formula & symmetry & system & method & result \\
\hline
C14H14B2N2O12Pt & P-1 & - & hybrid DFT (HSE06) & computed energy gap 3.08 eV \\
CaCdSnF6 & P312, no. 149 & - & r²SCAN shifted to the HSE06 gap & direct optical absorption onset E_onset at 1 μm⁻¹ 4.55 eV; computed blueshift of the absorption onset from the bandgap 0.16 eV; direct optical absorption onset E_onset at 10 μm⁻¹ 4.86 eV; α_direct at λ = 589 nm 0.00 per μm; ideal solar cell efficiency η (thickness L = 0.5 μm, direct absorption) 0.0 % \\
Ti2ON2 & P1, no. 1 & - & DFT (r2SCAN) & 45 component of the elastic stiffness tensor in Voigt notation -2.7 GPa; 46 component of the elastic stiffness tensor in Voigt notation -1.2 GPa; 56 component of the elastic stiffness tensor in Voigt notation 0.8 GPa \\
CdIrF6 & R-3, no. 148 & - & DFT (r2SCAN) & Curie–Weiss θ -0.71 K \\
ZrTi2Rh2In3 & Amm2, no. 38 & - & DFT (r2SCAN) & optical dielectric constant (real part, 633 nm) -1.3; Im(ε) at 633 nm 22 \\
Ca2RhIr3Si4 & P-4m2, no. 115 & - & DFT (r2SCAN) & optical dielectric constant (real part, 633 nm) -6.4; Im(ε) at 633 nm 16 \\
Ta2NbSb & P4_2/mmc, no. 131 & - & DFT (r2SCAN) & 5p-projected electron count per Sb site in the occupied bands 3.4; mean energy of the filled antimony 5p states measured from the Fermi level -4.55 eV \\
Ag2Ga2Sn & P4/mbm & - & DFT (r2SCAN) & intensity reflection coefficient at 450 nm 83 %; intensity reflection coefficient at 550 nm 84 %; intensity reflection coefficient at 633 nm 87 %; intensity reflection coefficient at 650 nm 87 % \\
LaTeBr & Pnma, no. 62 & - & r²SCAN+rVV10 & VB1–VB2 splitting 0.17 eV \\
V2WMn & P4/mmm, no. 123 & - & DFT (r2SCAN) & K0 149 GPa \\
TlLuGeS3 & P21/m & - & r²SCAN+SOC & r²SCAN energy gap with spin-orbit interaction 1.25 eV \\
Sr3Ag8 & Immm, no. 71 & - & DFT (r2SCAN) & ρλ product along the least favorable axis 28.1 ×10⁻¹⁶ Ω m² \\
Fe6IrPt & P4/mmm, no. 123 & 193Ir Mössbauer spectroscopy & DFT (r2SCAN) & Ir isomer shift relative to Ir metal 0.68 mm/s \\
Y3Ni2Zn4 & C2/m, no. 12 & - & DFT (r2SCAN) & ρλ product along the least favorable axis 14.8 ×10⁻¹⁶ Ω m² \\
Sr2Au3Al & Pmm2 & - & DFT (r2SCAN) & 5d-projected electron count per Au site in the occupied bands 9.8; mean energy of the filled gold 5d states measured from the Fermi level -4.73 eV; 3p-projected electron count per Al site in the occupied bands 2.6; mean energy of the filled aluminum 3p states measured from the Fermi level -2.36 eV \\
Ca2CuAlO5 & Ima2, no. 46 & - & DFT (r2SCAN) & nearest-neighbour bond length d(Al–O) 1.75 Å; nearest-neighbour bond length d(Cu–O) 1.93 Å; nearest-neighbour bond length d(Ca–O) 2.30 Å \\